crystal & case & theory & remark & result \\
\hline
(2×2)-O_hcp/Ru(0001) at θ_O = 0.25 & C atom (bonded to 3 H and C; one of 6 alike) of intact adsorbed 2,2,6,6-tetramethyl-3,5-heptanedione (enol), surface concentration Γ = 0.57 nm⁻² & RPBE ΔSCF on r²SCAN+rVV10 geometries & its lab check passed, but had no case like this & BE(C 1s) relative to the Fermi edge with single-line experimental calibration 284.88 eV \\
amorphous SiO$_2$ bearing 4.1 OH groups per square nanometer & C atom (in C3H7O2V; bonded to 3 H and C; one of 2 alike) of the adsorbed product of the step O-H* + O-VO(OiPr)2* → (O)2VO(OiPr)* + iPrOH (earlier: VO(OiPr)3 binds at O-H and loses OiPr as iPrOH), surface concentration Γ = 0.69 nm⁻² & PBEsol ΔSCF on r²SCAN+rVV10 geometries & its lab check passed, but had no case like this; one small patch, and a learned potential made the glass; the surface is metastable, as it has a lower form; the product may have lower forms & C 1s core-level binding energy (CLBE, from the surface's pre-adsorption vacuum level, aligned to one measured peak) 290.43 eV \\
β-Si$_3$N$_4$ (0001) facet functionalized with NH$_2$ at 6.0/nm² and NH at 6.0/nm² & C atom (in a molecule with no bond to the surface; bonded to 3 C and Hf; one of 2 alike) of intact adsorbed Hf(MeCp)2Me(OMe), surface concentration Γ = 0.67 nm⁻² & r²SCAN ΔSCF on r²SCAN+rVV10 geometries & its lab check passed, but had no case like this & C 1s core-level binding energy (CLBE, from the surface's pre-adsorption vacuum level, aligned to one measured peak) 288.98 eV \\
fluorinated bixbyite In2O3(111), with 3.4 bridging F per nm² & C atom (in C5HF6O2; bonded to O and 2 C; one of 2 alike) of reacted hexafluoroacetylacetone (enol) (split into C5HF6O2 (on In) and H (on O)), coverage 0.56 per nm² & PBEsol ΔSCF on r²SCAN+rVV10 geometries & its lab check passed, but had no case like this; other products may be lower; less sure, as electrons probably drifted into a level that the hole pulls down & C 1s core-level binding energy (CLBE, from the surface's pre-adsorption vacuum level, aligned to one measured peak) 292.90 eV \\